Calculated properties

metal-insulator-metal stack (amorphous ZrO₂, TiN(001) electrodes, O excess of 5.2 atoms/nm²), O vacancy (1.9 Å into the amorphous ZrO2 from the electrode's outer plane; nearest its centre are Ti at 2.2 Å, O at 2.4 Å and Zr at 2.4 Å) in a stack
functional: PBEsol on r2SCAN geometries
remark: atoms' shifts narrowly missed their lab check; one small model of the interface; a lower structure may be missing
initial-state contribution to the defect-induced Ti 2p binding-energy shift of an atom 2.2 Å from the defect's center: -0.51 eV
initial-state contribution to the defect-induced O 1s binding-energy shift of an atom 2.4 Å from the defect's center: 0.29 eV
defect-induced chemical shift of the zirconium 3d binding energy (initial state, one atom, lower-valued of 2 environments at 2.4 Å from the defect centre): -0.01 eV
initial-state Zr 3d BE shift due to the defect for the atom with the higher of 2 distinct values 2.4 Å from its center: 0.21 eV
defect-induced chemical shift of the oxygen 1s binding energy (initial state, one atom, lower-valued of 2 environments at 2.7 Å from the defect centre): 0.11 eV
initial-state O 1s BE shift due to the defect for the atom with the higher of 2 distinct values 2.7 Å from its center: 0.22 eV

the reaction Ir(EtCp)(CO)2(g) + 1/2 O3(g) → Ir(s) + cyclo[C(CHCH3)CHCHCHCH](g) + 2 CO(g) + 1/2 O2(g) + 1/2 H2O(g)
functional: CCSD(T) with measured sublimation enthalpies
change in enthalpy on reaction, ΔH, at 298 K: 0.05 eV

polar orthorhombic (Pca21) Hf0.75Zr0.25O2 with Ca on 6.25% of the cation sites and compensating vacancies on 3.12% of the O sites, stress-free, one quasi-random Hf23Zr7Ca2O62 cell, uniform polarization reversal with oxygen crossing the cation planes, through Pbcm
functional: HSE06 on r2SCAN+rVV10 geometries
calculated electronic band gap (at the transition state): 4.91 eV

single interstitial Bi atom in a-Hf₄₁Si₁₁N₄₈, largest-void insertion with ionic relaxation, mean of the per-site values
functional: DFT (r2SCAN)
remark: a learned potential made the glass
QTAIM charge of Bi at the equilibrium position: -0.89 e
atoms-in-molecules (AIM) volume of Bi at its stable site: 31.6 Å^3
magnetic moment on Bi at its relaxed site: 0 Bohr magnetons
shortest interatomic distance from Bi after relaxation: 2.72 angstrom

amorphous Ga2O3, Ga atom (bonded to 4 O; 3.80 Å from the defect) at interstitial H (charge -1; as a hydroxyl; nearest metals Ga at 2.5 Å, Ga at 2.5 Å, Ga at 2.7 Å, Ga at 3.2 Å and Ga at 3.2 Å)
functional: LAK on r2SCAN geometries
remark: such values missed their lab check; a learned potential made the glass; metals trap two of the electrons
NQCC C_Q for Ga-71: 16.4 MHz

gas-phase reaction Mo(N(CH3)2)4 + Si(OH)(NH2)3 → Mo(OSi(NH2)3)(N(CH3)2)3 + HN(CH3)2, second reactant: a molecular model of a silanol on nitride; surface modeled: silicon nitride
functional: ωB97X-D3(BJ)
length of the reacting Mo–N bond in the first reactant: 1.93 angstrom
first-reactant Mayer bond order for the Mo–N bond that undergoes reaction: 0.96
first reactant's Hirshfeld charge on molybdenum: 0.64 e
R_H–O (reacting bond in reactant 2): 0.96 angstrom
H–O Mayer bond order in the second reactant (reacting bond): 0.94

monoclinic hafnium dioxide (P2₁/c), Tc atom occupying a Hf lattice site, charge +1, spin 1, about C1 symmetry, nucleus: O with 1 Tc at 2.06 Å and 3 Hf at 2.17 to 2.28 Å, 2.06 Å from the atom with the most spin
functional: DD-PBE0 on HSE06 geometries
¹⁷O A_iso: -1.44 MHz
¹⁷O dipolar hyperfine coupling T (A∥ = a_iso + 2T): -3.19 MHz
electric quadrupole interaction constant eQV_zz/h of O-17: -4.16 MHz
local spin population from Voronoi analysis: 0.040 electrons

hexagonal lanthanum(III) oxide (P-3m1), O self-interstitial paired with the O self-interstitial, charge -1, spin 1/2, about C1 symmetry, nucleus: O with 1 O at 1.44 Å and 4 La at 2.47 to 3.11 Å, part of the defect, 5.64 Å from the atom with the most spin
functional: hybrid DFT (HSE06)
remark: this charge is never the stable one
¹⁷O A_iso: 0.10 MHz
¹⁷O dipolar hyperfine coupling T (A∥ = a_iso + 2T): -0.11 MHz
electric quadrupole interaction constant eQV_zz/h of O-17: -17.9 MHz
asymmetry parameter of the electric-field-gradient (EFG) tensor: 0.05
local spin population from Voronoi analysis: 0.000 electrons

cubic MgO (magnesia) (Fm-3m), Pt atom occupying a Mg lattice site, total spin moment of 0 μB in the +2 charge state and 1 μB in the +1 charge state
functional: DFT (r2SCAN)
remark: the carrier changes its orbital on the way; such barriers missed their lab check, and real ones can be far lower
Marcus electron-capture barrier, q = +2: 0.68 eV
classical hole-capture energy barrier from the crossing of the configuration-coordinate curves, initial charge +1: 0.03 eV
Marcus barrier for hole capture in charge state +1: 0.02 eV

clean rhodium (111) surface, ordered monolayer of the phosphonic acid C11H25O3P (R-PO(OH)2 → RPO3H* + ½ H2, R = undecyl), packing density 4.6 molecules/nm², 2 per supercell
functional: r2SCAN+rVV10 on rev-vdW-DF2 geometries
remark: not checked against measurements
SAM formation energy per molecule vs the unfunctionalized surface and gas-phase precursor (negative if exothermic): -2.60 eV
work function of the surface without the monolayer: 5.25 eV

bare CoSi2(111), ending in a Si-Co-Si trilayer, Sn atom (in Cl2Sn; bonded to 2 Cl, and to Co of the surface) of reacted SnCl4 (split into Cl2Sn (on Co and Si) and 2 × Cl (on Co and Si)), coverage 0.91 per nm²
functional: PBEsol ΔSCF on r2SCAN+rVV10 geometries
remark: its lab check passed, but had no case like this; its calibration, in a metal, may not carry over; other products may be lower
Sn 3d5/2 BE (vs. EF, one-point calibration to experiment): 485.78 eV

substitutional O on an As site near the Al₂O₃/In₀.₅Ga₀.₅As(001) interface with As-terminated In₀.₅Ga₀.₅As, 9.4 Å into the In0.5Ga0.5As from interface 2, the lower As-terminated (001) face of In0.5Ga0.5As against Al2O3, at a site bonded to 2 Ga + 2 In
functional: HISS
remark: one site in one model; a metastable level in HSE06; the same calculation in HSE06 missed its lab check
ε(0/-1) − E_VBM, In₀.₅Ga₀.₅As: 0.79 eV

(110) surface of tungsten with one adatom, reaction W(CO)2* → W(CO)2(g) at the added W atom (originally bonded to 4 W), cell area 1.77 nm²
functional: RPBE//r2SCAN+rVV10
remark: not checked against measurements; a state may be metastable
etch product desorption energy: 6.44 eV

TaBr₄Cl + HCl → TaBr₃Cl₂ + HBr protolysis transition state in the gas phase, singlet pathway
functional: ωB97X-D3(BJ)
length of the Ta-Br bond being cleaved: 2.73 angstrom
Mayer bond order (MBO) of the Ta–Br bond being broken: 0.58
length of the H-Cl bond being cleaved: 1.59 angstrom
Mayer bond order (MBO) of the H–Cl bond being broken: 0.40
forming Ta–Cl bond length: 2.54 angstrom
Mayer bond order (MBO) of the Ta–Cl bond being formed: 0.65

wurtzite gallium(III) nitride (P6₃mc), Mn atom occupying a Ga lattice site paired with a Cd atom occupying a Ga lattice site, most stable configuration of each charge state
functional: DD-r2SCAN
remark: not checked against measurements
relaxation volume for q = +1, EF at the VBM: 6.8 Å^3
relaxation volume at charge +1, Fermi level at the bottom of the conduction band: 12.8 Å^3
linear strain dependence of the formation energy under in-plane biaxial tension on (001), defect charge +1, Fermi level pinned at the valence band edge: -161 meV/%
first derivative of the defect formation energy with respect to tensile strain, [100] uniaxial stress, q = +1, Fermi level pinned at the top of the valence band: -54 meV/%

otherwise H-covered diamond(110) surface, reaction SiH3* → SiH2* + H* (decomposition of an adsorbed fragment; the group's H moves to a surface C atom that is bonded to its site) at two bonded surface atoms (C-SiH3 and bare C), simulation cell of area 1.07 nm²
functional: HSE06-D3(BJ)//r2SCAN+rVV10
remark: r2SCAN+rVV10 missed its lab check on barriers; the reference surface relaxed to a lower form
activation energy: 1.00 eV
activation barrier for the reverse reaction: 1.22 eV